Relaxed structures from a DFT study of Mo on Al's site in InAl3As4 (P-43m)

They can include metastable forms and reference structures, such as a clean host or a free molecule. Learned potentials proposed many of the starting structures, and made any amorphous part.

A periodic cell (Al17As24In6Mo, charge -1), relaxed in DD-RSH-CAM:
48
Lattice="-5.7807 -5.7807 5.7807 -5.7807 5.7807 5.7807 -5.7807 0 -11.5614" pbc="T T T"
As -7.299 -1.486 -10.039
Al -8.693 0.003 -8.633
As -10.072 -1.508 -7.257
As -7.32 1.523 -7.281
In -11.541 -5.762 -5.754
Al -8.666 -2.898 -5.769
In -5.816 0.018 -5.79
Al -8.695 2.88 -5.768
As -10.047 -4.252 -4.255
As -7.29 -1.497 -4.256
As -10.075 1.514 -4.256
Mo -11.574 -2.883 -2.875
Al -5.798 -2.882 -2.87
Al -8.677 0.018 -2.87
Al -2.898 0.017 -2.88
Al -11.573 2.9 -2.881
As -7.294 -4.277 -1.486
As -10.044 -1.511 -1.512
As -4.283 -1.495 -1.493
As -13.071 1.515 -1.506
As -7.288 1.537 -1.507
As -10.062 4.292 -1.503
Al -8.673 -2.866 0.01
In -11.547 -0.008 -0.016
In -5.804 0.009 0.007
Al -8.688 2.906 0.003
As -10.054 -4.273 1.501
As -13.071 -1.504 1.498
As -7.299 -1.497 1.534
As -10.075 1.525 1.516
As -4.286 1.504 1.508
As -7.295 4.289 1.51
Al -11.562 -2.881 2.872
Al -5.801 -2.879 2.925
Al -14.452 0.006 2.874
Al -8.68 0.026 2.899
Al -5.784 2.9 2.889
As -7.305 -4.27 4.301
As -10.06 -1.501 4.261
As -7.288 1.527 4.284
As -4.287 4.279 4.276
Al -8.687 -2.865 5.792
In -11.552 0.007 5.787
In -5.814 -0.008 5.812
Al -8.673 2.907 5.799
As -7.314 -1.51 7.312
As -10.073 1.536 7.307
Al -8.684 0.015 8.668

A periodic cell (Al17As24In6Mo, charge -2, net moment 3 μB), relaxed in DD-RSH-CAM with forces of up to 0.12 eV/Å left:
48
Lattice="-5.7807 -5.7807 5.7807 -5.7807 5.7807 5.7807 -5.7807 0 -11.5614" pbc="T T T"
As -7.293 -1.456 -10.034
Al -8.695 0.042 -8.639
As -10.036 -1.513 -7.265
As -7.421 1.552 -7.196
Al -8.583 -2.897 -5.82
In -5.818 0.039 -5.8
In -11.527 -5.72 -5.734
In -11.588 -0.059 -5.742
Al -8.774 2.887 -5.723
As -9.941 -4.2 -4.319
As -7.269 -1.497 -4.265
As -10.106 1.466 -4.221
Mo -11.591 -2.872 -2.877
Al -5.778 -2.878 -2.876
Al -8.677 -0.032 -2.86
Al -2.904 0.015 -2.882
Al -11.578 2.898 -2.883
Al -5.819 2.905 -2.909
As -7.275 -4.257 -1.482
As -4.28 -1.49 -1.481
As -13.031 1.459 -1.535
As -7.315 1.532 -1.505
As -10.067 4.315 -1.518
As -9.925 -1.569 -1.423
In -11.534 -0.075 -0.028
In -5.81 0.027 0.004
Al -8.697 2.927 -0.002
Al -8.599 -2.889 0.096
As -10.071 -4.271 1.518
As -13.108 -1.505 1.497
As -10.083 1.517 1.487
As -4.305 1.522 1.507
As -7.297 4.297 1.506
As -7.255 -1.467 1.581
Al -5.772 -2.886 2.932
Al -14.442 0.041 2.878
Al -8.682 0.058 2.898
Al -5.804 2.899 2.899
As -10.104 -1.472 4.219
As -7.297 -4.28 4.285
As -7.279 1.513 4.31
As -4.312 4.289 4.284
Al -8.76 -2.898 5.706
In -11.548 0.024 5.792
Al -8.659 2.915 5.807
As -7.436 -1.544 7.196
As -10.055 1.532 7.307
Al -8.68 -0.023 8.656

A periodic cell (Al17As24In6Mo, charge +3), relaxed in DD-RSH-CAM:
48
Lattice="-5.7807 -5.7807 5.7807 -5.7807 5.7807 5.7807 -5.7807 0 -11.5614" pbc="T T T"
As -7.246 1.568 -7.339
Al -8.631 -2.819 -5.833
In -11.518 0.024 -5.81
In -5.689 -0.026 -5.751
Al -8.711 2.963 -5.73
As -7.283 -1.498 -4.284
As -10.056 1.507 -4.278
As -10.109 -4.204 -4.211
As -13.064 -1.541 -4.223
Mo -11.567 -2.863 -2.884
Al -2.889 -0.021 -2.891
Al -8.616 0.054 -2.942
Al -11.561 2.896 -2.893
Al -5.782 2.884 -2.863
As -10.063 -1.54 -1.554
As -7.269 -4.259 -1.524
As -4.264 -1.518 -1.511
As -13.07 1.514 -1.506
As -7.276 1.494 -1.49
As -10.049 4.25 -1.511
Al -8.617 -2.944 0.041
In -11.609 0.028 0.027
In -5.764 -0.021 -0.01
In -0.092 -0.027 -0.037
Al -8.654 2.875 0.007
As -10.05 -4.255 1.525
As -13.06 -1.502 1.523
As -7.28 -1.498 1.496
As -10.025 1.478 1.494
As -4.294 1.518 1.524
As -7.294 4.267 1.508
Al -2.929 -0.037 2.821
Al -5.783 -2.895 2.863
Al -8.673 -0.035 2.891
Al -11.528 2.883 2.869
Al -5.819 2.88 2.909
Al -14.415 -0.034 2.962
As -7.295 -4.252 4.257
As -10.063 -1.502 4.281
As -4.285 -1.507 4.263
As -7.32 1.476 4.289
As -4.287 4.279 4.283
Al -8.729 -2.944 5.741
In -11.577 -0.019 5.783
Al -8.69 2.874 5.777
As -10.071 1.493 7.273
As -7.293 4.253 7.29
Al -8.73 0.051 8.724

A periodic cell (Al17As24In6Mo, charge -3), relaxed in DD-RSH-CAM:
48
Lattice="-5.7807 -5.7807 5.7807 -5.7807 5.7807 5.7807 -5.7807 0 -11.5614" pbc="T T T"
As -7.292 -1.484 -10.03
Al -8.714 -0.021 -8.618
As -10.066 -1.548 -7.233
As -7.395 1.486 -7.242
Al -8.628 -2.918 -5.755
In -5.81 0.002 -5.804
Al -8.721 2.88 -5.78
In -11.502 -5.747 -5.719
In -11.603 -0.079 -5.689
As -9.995 -4.227 -4.241
As -13.044 -1.616 -4.178
As -7.262 -1.513 -4.245
As -10.068 1.487 -4.245
Al -14.419 -0.039 -2.911
Al -8.675 -0.022 -2.863
Al -2.885 0.015 -2.892
Al -11.572 2.866 -2.879
Mo -11.581 -3.018 -2.814
As -10.022 -1.588 -1.571
As -7.254 -4.289 -1.499
As -4.262 -1.499 -1.49
As -13.054 1.474 -1.506
As -7.286 1.541 -1.514
As -10.042 4.291 -1.525
In -11.498 -0.08 -0.067
Al -8.634 -2.865 -0.014
In -5.793 0.023 -0.006
Al -8.678 2.915 0.001
As -10.038 -4.276 1.479
As -13.053 -1.532 1.475
As -7.27 -1.499 1.533
As -10.072 1.509 1.491
As -4.286 1.492 1.518
As -7.268 4.292 1.498
Al -14.412 -0.003 2.842
Al -11.538 -2.887 2.877
Al -5.783 -2.912 2.928
Al -8.652 0.054 2.888
Al -11.541 2.887 2.905
Al -5.781 2.881 2.894
As -7.297 -4.292 4.31
As -10.025 -1.497 4.255
As -7.24 1.499 4.297
As -4.298 4.277 4.27
Al -8.665 -2.873 5.818
In -11.514 0.018 5.782
Al -8.637 2.894 5.791
As -10.031 1.525 7.307

A periodic cell (Al17As24In6Mo, charge -3, net moment 4 μB), relaxed in DD-RSH-CAM:
48
Lattice="-5.7807 -5.7807 5.7807 -5.7807 5.7807 5.7807 -5.7807 0 -11.5614" pbc="T T T"
As -7.289 -1.494 -10.029
Al -8.71 -0.043 -8.607
As -10.081 -1.568 -7.238
As -7.432 1.429 -7.201
Al -8.617 -2.924 -5.773
In -5.801 0.006 -5.811
Al -8.719 2.861 -5.767
In -11.512 -5.758 -5.724
In -11.585 -0.053 -5.715
As -9.916 -4.319 -4.309
As -7.258 -1.516 -4.247
As -10.072 1.491 -4.235
Al -8.644 0.002 -2.86
Al -2.884 0.006 -2.887
Al -11.563 2.878 -2.881
Mo -11.571 -2.976 -2.843
As -7.277 -4.293 -1.493
As -9.929 -1.492 -1.474
As -4.265 -1.501 -1.481
As -13.039 1.485 -1.519
As -7.253 1.548 -1.518
As -10.04 4.281 -1.522
Al -8.624 -2.861 0.02
In -11.516 -0.066 -0.047
In -5.794 0.016 0.011
Al -8.669 2.899 0
As -10.026 -4.287 1.485
As -13.036 -1.562 1.477
As -10.073 1.516 1.502
As -4.264 1.485 1.515
As -7.269 4.283 1.498
As -7.267 -1.496 1.563
Al -14.402 -0.038 2.845
Al -11.52 -2.894 2.862
Al -5.807 -2.912 2.94
Al -8.662 0.057 2.894
Al -11.552 2.882 2.923
Al -5.773 2.872 2.881
As -10.046 -1.499 4.234
As -7.302 -4.299 4.314
As -7.253 1.512 4.295
As -4.292 4.269 4.268
Al -8.692 -2.873 5.781
In -11.523 0.013 5.777
Al -8.653 2.881 5.803
As -7.379 -1.499 7.271
As -10.072 1.538 7.32
Al -8.671 -0.001 8.655

A periodic cell (Al17As24In6Mo, charge -1, net moment 2 μB), relaxed in DD-RSH-CAM:
48
Lattice="-5.7807 -5.7807 5.7807 -5.7807 5.7807 5.7807 -5.7807 0 -11.5614" pbc="T T T"
As -7.296 -1.486 -10.037
As -7.382 1.515 -7.29
As -10.074 -1.532 -7.245
Al -8.625 -2.907 -5.782
In -5.81 0.03 -5.832
Al -8.722 2.873 -5.777
In -11.531 -5.745 -5.731
In -11.605 -0.046 -5.729
As -9.973 -4.255 -4.262
As -7.254 -1.503 -4.28
As -10.075 1.49 -4.258
Mo -11.567 -2.907 -2.881
Al -8.636 0.009 -2.895
Al -2.893 0.009 -2.891
Al -11.566 2.887 -2.891
As -7.263 -4.285 -1.505
As -9.969 -1.53 -1.538
As -4.272 -1.501 -1.5
As -13.053 1.49 -1.52
As -7.274 1.54 -1.523
As -10.048 4.291 -1.527
In -11.515 -0.047 -0.056
Al -8.639 -2.888 -0.001
In -5.805 0.001 -0.01
Al -8.681 2.905 -0.011
As -10.046 -4.282 1.478
As -13.052 -1.526 1.463
As -7.287 -1.502 1.529
As -10.064 1.506 1.489
As -4.303 1.495 1.506
As -7.29 4.284 1.501
Al -11.548 -2.886 2.854
Al -5.8 -2.889 2.926
Al -14.405 -0.011 2.859
Al -8.672 0.023 2.89
Al -2.943 -0.014 2.921
Al -11.55 2.89 2.889
Al -5.796 2.89 2.892
As -7.302 -4.283 4.302
As -10.054 -1.506 4.25
As -7.281 1.506 4.292
As -4.31 4.278 4.28
Al -8.705 -2.889 5.785
In -11.537 -0.001 5.783
Al -8.664 2.902 5.795
As -7.368 -1.531 7.316
As -10.072 1.536 7.303
Al -8.706 0.005 8.673

A periodic cell (Al17As24In6Mo, charge -1, net moment 4 μB), relaxed in DD-RSH-CAM:
48
Lattice="-5.7807 -5.7807 5.7807 -5.7807 5.7807 5.7807 -5.7807 0 -11.5614" pbc="T T T"
As -7.284 -1.464 -10.033
As -10.038 -1.518 -7.266
As -7.407 1.536 -7.21
In -11.539 -5.73 -5.751
Al -8.591 -2.913 -5.831
In -5.803 0.047 -5.813
Al -8.755 2.867 -5.727
As -9.944 -4.236 -4.343
As -7.253 -1.513 -4.29
As -10.099 1.458 -4.231
Mo -11.567 -2.887 -2.886
Al -8.653 -0.033 -2.877
Al -2.893 -0.012 -2.89
Al -11.565 2.889 -2.891
As -7.267 -4.27 -1.49
As -4.275 -1.506 -1.489
As -13.027 1.46 -1.548
As -7.285 1.52 -1.525
As -10.06 4.313 -1.53
As -9.921 -1.549 -1.432
In -11.525 -0.063 -0.038
In -5.804 0 0.001
Al -8.684 2.909 -0.027
Al -8.601 -2.888 0.068
As -10.042 -4.286 1.505
As -13.088 -1.512 1.484
As -10.063 1.512 1.48
As -4.298 1.511 1.492
As -7.288 4.278 1.489
As -7.252 -1.496 1.572
Al -11.578 -2.89 2.842
Al -5.77 -2.891 2.937
Al -14.428 0.033 2.862
Al -8.673 0.031 2.89
Al -2.919 0.031 2.92
Al -11.55 2.889 2.892
Al -5.797 2.891 2.89
As -10.091 -1.5 4.208
As -7.305 -4.286 4.276
As -7.283 1.512 4.301
As -4.31 4.268 4.29
Al -8.743 -2.889 5.715
In -5.815 -0.063 5.812
In -11.538 -0.002 5.775
Al -8.661 2.907 5.81
As -7.42 -1.545 7.208
As -10.062 1.517 7.306
Al -8.691 -0.032 8.655

A periodic cell (Al17As24In6Mo, charge -2, net moment 1 μB), relaxed in DD-RSH-CAM:
48
Lattice="-5.7807 -5.7807 5.7807 -5.7807 5.7807 5.7807 -5.7807 0 -11.5614" pbc="T T T"
As -7.297 -1.472 -10.032
Al -8.715 0.001 -8.617
As -7.371 1.526 -7.274
As -10.073 -1.524 -7.243
Al -8.634 -2.911 -5.773
In -5.828 0.031 -5.814
Al -8.72 2.873 -5.779
In -11.52 -5.746 -5.737
In -11.607 -0.045 -5.715
As -9.994 -4.242 -4.271
As -7.274 -1.5 -4.261
As -13.086 -1.551 -4.214
As -10.075 1.5 -4.249
Mo -11.573 -2.962 -2.875
Al -5.784 -2.881 -2.878
Al -8.677 -0.005 -2.865
Al -2.9 0.021 -2.884
Al -11.569 2.888 -2.888
As -10.04 -1.551 -1.556
As -7.28 -4.278 -1.497
As -4.282 -1.489 -1.488
As -13.056 1.499 -1.523
As -7.291 1.546 -1.517
As -10.057 4.302 -1.519
In -11.521 -0.045 -0.059
Al -8.665 -2.852 -0.013
In -5.815 0.016 0.003
Al -8.692 2.916 -0.004
As -10.047 -4.271 1.482
As -13.062 -1.518 1.473
As -7.296 -1.497 1.539
As -10.079 1.522 1.501
As -4.297 1.503 1.507
As -7.292 4.296 1.504
Al -14.427 0.004 2.846
Al -11.556 -2.88 2.86
Al -5.803 -2.885 2.934
Al -8.677 0.042 2.895
Al -5.793 2.896 2.89
As -7.312 -4.275 4.309
As -10.054 -1.499 4.254
As -7.277 1.518 4.295
As -4.302 4.279 4.269
Al -8.685 -2.854 5.807
In -11.54 0.015 5.784
Al -8.662 2.914 5.802
As -10.067 1.543 7.309
Al -8.674 -0.006 8.654

A periodic cell (Al17As24In6Mo, charge -2, net moment 5 μB), relaxed in DD-RSH-CAM:
48
Lattice="-5.7807 -5.7807 5.7807 -5.7807 5.7807 5.7807 -5.7807 0 -11.5614" pbc="T T T"
As -7.3 -1.484 -10.037
Al -8.719 -0.024 -8.615
As -10.085 -1.547 -7.241
As -7.416 1.447 -7.226
Al -8.64 -2.926 -5.769
In -5.821 0.019 -5.807
Al -8.716 2.857 -5.779
In -11.528 -5.76 -5.747
In -11.598 -0.029 -5.735
As -9.945 -4.327 -4.317
As -7.278 -1.507 -4.251
As -10.079 1.502 -4.245
Mo -11.573 -2.924 -2.877
Al -5.797 -2.882 -2.863
Al -8.656 0.019 -2.858
Al -2.899 0.007 -2.884
Al -11.569 2.888 -2.886
As -7.296 -4.282 -1.494
As -9.95 -1.462 -1.465
As -4.287 -1.487 -1.483
As -13.054 1.504 -1.524
As -7.265 1.561 -1.517
As -10.054 4.291 -1.514
Al -8.653 -2.846 0.013
In -11.533 -0.03 -0.04
In -5.812 0.017 0.012
Al -8.687 2.909 -0.001
As -10.04 -4.282 1.485
As -13.05 -1.544 1.472
As -10.088 1.534 1.511
As -4.279 1.498 1.505
As -7.286 4.297 1.496
As -7.288 -1.488 1.562
Al -11.54 -2.88 2.85
Al -14.42 -0.023 2.845
Al -5.815 -2.883 2.944
Al -8.677 0.057 2.896
Al -5.781 2.897 2.875
As -10.064 -1.489 4.231
As -7.316 -4.284 4.307
As -7.27 1.536 4.283
As -4.296 4.272 4.26
Al -8.7 -2.848 5.78
In -11.543 0.016 5.775
Al -8.668 2.908 5.798
As -7.398 -1.461 7.253
As -10.092 1.556 7.31
Al -8.694 0.018 8.65
